Computed values

PBE gives a (10-10) slab of MnBi (manganese bismuthide) (No. 194) (film thickness 3.7 Å) a surface energy of 0.59 J/m2.

HSE06@PBE predicts that the Be3ZnSTeSe2 (010) surface (No. 8) (film thickness 15.2 Å) has a theoretical smallest direct gap of 2.516 eV.

revTPSS predicts that a neutral vacant tungsten site (Va_W) in a sheet of WS2 (tungsten(IV) sulfide) (36-atom supercell) has an electron affinity of 5.40 eV.

WC predicts that ordered Hf0.25Zr0.5Ti0.25S2 (No. 21) has a volume of 21.9 Å³/atom.